First-principles data

1. hexagonal Bi2 Sc3 Te1 [P63/mmc, no. 194]: r2SCAN+rVV10 net magnetic moment μ 0.00 μB/atom
2. orthorhombic Ca1 Ge1 [Cmcm, no. 63]: r2SCAN net magnetic moment μ 0.00 μB/atom